Computed values

We ran AM05 on CaTaNbRu$_3$ in I4/mmm (remark: doubtful: it includes the strain energy of another functional's geometry) and found that its excess enthalpy over a mechanical mixture of P4/mmm CaNb$_2$Ru$_3$ and P4/mmm CaTa$_2$Ru$_3$ is 1.232 meV atom⁻¹.